Computed values

formula; symmetry; case; theory; remark; result
Hf3Zr2N5; C2/m; (100) surface, 18.6 Å film; PBE; -; vacuum work function 3.98 eV
WAlN₂; P3m1; (112̄0) facet, t_film = 7.4 Å; rSCAN; doubtful: it includes the strain energy of another functional's geometry; specific surface energy 1.36 J/m2